First-principles data

Compound & Case & Functional & C···C distance in the TS, breaking bond [angstrom] & Imaginary frequency of the transition state (magnitude, rigid slab) [cm-1] & Total net Bader charge of the adsorbed species in the TS geometry [e] & Zero-point vibrational energy correction to the forward reaction barrier [eV] \\
\hline
the reaction acac* → CH3C(CH)O* + CH3CO* on Cu(111) & acac: acetylacetonate & rev-vdW-DF2 & 2.19 & 210 & -0.92 & -0.08 \\
decomposition of adsorbed CH$_{2}$CO to adsorbed CH$_{2}$ and adsorbed CO on the Rh(111) surface & - & rev-vdW-DF2 & 1.78 & 421 & -0.29 & -0.10 \\
the reaction ring-C6* → chain-C6* on Si-terminated NiSi2(111) & chain-C6: a chain of bare carbon atoms, ring-C6: a ring of bare carbon atoms & rev-vdW-DF2 & 1.99 & 420 & -2.86 & -0.07 \\
the reaction C2H5* → CH3* + CH2* on Mo(111) & - & rev-vdW-DF2 & 2.16 & 374 & -0.72 & -0.09 \\